First-principles data

HSE06 gives HoAu2Si2 in I4/mmm a net magnetic moment of 0.80 μB/atom.
mBEEF gives OsHBr6 in C2/m a net magnetic moment of 0.38 μB/atom.
GAM predicts that the CaCoMnGe2(100) surface in I-4m2 (d_slab = 5.9 Å) has a net magnetic moment of 0.84 μB/atom.
r2SCAN predicts that the manganese aluminum(110) surface in Pm-3m (d_slab = 18.5 Å) has a net magnetic moment of 1.68 μB/atom.
r²SCAN+rVV10 gives the Rb2RhCo2S4(110) surface in Fmmm (d_slab = 4.9 Å) a net magnetic moment of 0.56 μB/atom.
r2SCAN gives the (110) surface of Ga2V2O7 in C2/m (9.7 Å film) a net magnetic moment of 0.18 μB/atom.
PBEsol predicts that Zr3Co3ZnHg2 in Amm2 has a net magnetic moment of 0.04 μB/atom.
LDA gives the RhCo3(110) surface in P4/mmm (d_slab = 3.6 Å) a net magnetic moment of 1.49 μB/atom.
HSE06 predicts that MgLa2FeSeS5 in P1 has a net magnetic moment of 0.20 μB/atom.
LDA gives MnCr2O8 in P-3 a net magnetic moment of 0.27 μB/atom.
HSE06 gives the (311) surface of Ni3In in Pm-3m (5.6 Å film) (remark: doubtful: the run may have ended in a false, metastable or unconverged electronic or spin state) a net magnetic moment of 0.57 μB/atom.
vdW-DF predicts that BaCaSrFeO6 in I-4 has a net magnetic moment of 0.40 μB/atom.